Calculated properties

Calculations on rhombohedral InGaSe2 [R3m, no. 160] (-1% (0001) biaxial strain) with PBE+D3(BJ) yield a strain along the (0001) plane normal of 0.668 %. Calculations on rhombohedral Mg4SiGe [R-3m, no. 166] (+0.8% (0001) biaxial strain) with DFT-PBE yield a strain along the (0001) plane normal of -0.330 %. Calculations on rhombohedral EuPbSeTe [R3m, no. 160] (-0.75% (0001) biaxial strain) with DFT-PBEsol yield a strain along the (0001) plane normal of 0.785 %. Calculations on hexagonal MnTe [P63/mmc, no. 194] (+2.4% (0001) biaxial strain) with DFT-PBEsol yield a strain along the (0001) plane normal of -2.014 %. With DFT-PBE, we obtain for WC-type TaAs (+3% (0001) biaxial strain) a strain along the (0001) plane normal of -2.263 %. Calculations on trigonal HfTiSe2Te2 [P3m1, no. 156] (-1.5% (0001) biaxial strain) with r2SCAN+D3(BJ) yield a strain along the (0001) plane normal of 0.795 %. Calculations on rhombohedral Fe5NiO8 [R-3m, no. 166] (-0.5% (0001) biaxial strain) with DFT-PBE (remark: not the ground state) yield a strain along the (0001) plane normal of 0.408 %. With PBE+D3(BJ), we obtain for hexagonal TiMoS2Te2 [P-6m2, no. 187] (-0.75% (0001) biaxial strain) a strain along the (0001) plane normal of 0.441 %. With rev-vdW-DF2, we obtain for trigonal SnBi2Sb2Te7 [P3m1, no. 156] (+0.8% (0001) biaxial strain) a strain along the (0001) plane normal of -0.889 %. Calculations on trigonal Ti2HfCN2 [P3m1, no. 156] (+1% (0001) biaxial strain) with DFT-PBE yield a strain along the (0001) plane normal of -0.631 %. With DFT-PBEsol, we obtain for hexagonal Ir5B4 [P63/mmc, no. 194] (+1% (0001) biaxial strain) a strain along the (0001) plane normal of -1.539 %. With rev-vdW-DF2, we obtain for trigonal Hf2Zr3S7Se3 [P3m1, no. 156] (+3% (0001) biaxial strain) a strain along the (0001) plane normal of -1.434 %. With DFT-PBEsol, we obtain for trigonal Mg3Se2Te [P3m1, no. 156] (+0.75% (0001) biaxial strain) a strain along the (0001) plane normal of -0.778 %. Calculations on MgZnSe2 [P63mc] (+2.4% biaxial strain in the (0001) plane) with DFT (LDA) yield a strain along the (0001) plane normal of -1.858 %. Calculations on hexagonal LiRuN [P63mc, no. 186] (+1.6% (0001) biaxial strain) with DFT-PBEsol yield a strain along the (0001) plane normal of -1.536 %. Calculations on rhombohedral MgSO [R3m, no. 160] (-0.8% (0001) biaxial strain) with DFT-PBEsol yield a strain along the (0001) plane normal of 0.341 %. Calculations on K2CaC2O6 [R-3m] (-3% biaxial strain in the (0001) plane) with DFT-r2SCAN yield a strain along the (0001) plane normal of 3.843 %. With DFT-r2SCAN, we obtain for hexagonal WMoN2 [P63/mmc, no. 194] (+1.5% (0001) biaxial strain) a strain along the (0001) plane normal of -0.855 %. With DFT-PBEsol, we obtain for rhombohedral Ge2Si3C3Sn2 [R3m, no. 160] (+2% (0001) biaxial strain) a strain along the (0001) plane normal of -0.771 %. Calculations on rhombohedral Ta2MoVC4 [R-3m, no. 166] (+1.5% (0001) biaxial strain) with DFT-PBEsol yield a strain along the (0001) plane normal of -1.066 %. With DFT-PBE, we obtain for hexagonal IrCo [P63/mmc, no. 194] (+3.6% (0001) biaxial strain) (remark: not the ground state) a strain along the (0001) plane normal of -1.746 %. Calculations on rhombohedral Pt3SSe5 [R3, no. 146] (-3% (0001) biaxial strain) with PBE+D3(BJ) yield a strain along the (0001) plane normal of 5.163 %. With DFT-PBE, we obtain for trigonal InGaAsSb [P3m1, no. 156] (+0.5% (0001) biaxial strain) a strain along the (0001) plane normal of -0.229 %. Calculations on trigonal GaAlNAs [P3m1, no. 156] (-2% (0001) biaxial strain) with DFT-PBEsol yield a strain along the (0001) plane normal of 1.278 %.